Simulation summary

[DFT-PBE] MgAg2In (Fm-3m), -4.5% uniaxial strain along [111], other dimensions held (remark: doubtful): energy relative to the unstrained structure = 19.79 meV/atom
[DFT-PBE] CrNW (P4/nmm, No. 129), uniaxial strain ε = -1% along [110]: computed bandgap energy = 0.00 eV
[DFT-PBE] Ta2NbC3 (C2/m), +2.4% uniaxial strain along [001], other dimensions held: density of states within about 0.4 eV of the Fermi energy = 0.344 states/eV per atom, energy relative to the unstrained structure = 10.66 meV/atom, σ (uniaxial, tension positive) = 13.21 GPa
[B3LYP] S4Se2Sn3 (P-3m1, No. 164), (0001)-plane biaxial strain: +0.75%: computed minimum direct energy gap = 2.236 eV
[PET-OMat-S (machine-learned potential)] Ge3Pd3TaTi2 (Amm2, No. 38), +3% (100) biaxial strain, out-of-plane dimension fixed: energy relative to the unstrained structure = 28.46 meV/atom, average of the two in-plane principal stresses (tension taken as positive) = 8.799 GPa
[DFT-PBEsol] NaNF6 (Fm-3m) (remark: doubtful): directional harmonic mean hole mass ⟨1/mh*⟩⁻¹ = 6.338 m₀
[EAM (force field)] Co2FeNi (P-6m2, No. 187): B0 = 166 GPa
[DFT-PBE] SnS2, sheet, +0.75% biaxial strain in its plane: energy relative to the unstrained structure = 1.102 meV/atom, mean normal membrane stress (tension positive) = 0.629 N/m
[DFT-PBEsol] AlAs2Ga (P3m1, No. 156), cell parameters taken from GaAlP2 (remark: doubtful): average ε∞ = 10.45, mean long-wavelength refractive index = 3.233
[DFT-PBEsol] Ge3SiO8 (P2/m): directional harmonic mean hole mass ⟨1/mh*⟩⁻¹ = 1.282 m₀
[DFT-PBE] PdF2-type F2Mg: lowest zone-center optical phonon frequency (negative if imaginary) = 127.8 cm-1, average ε∞ = 2.075; vs measured: F2Mg (rutile, P42/mnm): electronic permittivity = 1.9
[DFT (LDA)] B2 AlNi, cell parameters taken from RuAl (remark: without LO-TO splitting): top zone-centre optical mode = 232 cm-1
[HSE06@PBE] F6LaLu (P2/m, No. 10), uniaxial strain ε = +2.4% along [010] (remark: doubtful: the result may have an error that comes from the set-up or the analysis): computed bandgap energy = 11.00 eV
[optB88-vdW] Cl3Li2N3NaSc3 (Cm, No. 8), (010)-plane biaxial strain: -1.2%: computed minimum direct energy gap = 3.573 eV
[DFT-r2SCAN] HfZrVN3 (P3m1), -2.4% biaxial strain in the (0001) plane (remark: doubtful): out-of-plane strain normal to (0001) = 2.180 %
[DFT (LDA)] O5V2, sheet, uniaxial Δa/a0 = +3%, with a the shortest lattice vector: computed minimum direct energy gap = 2.165 eV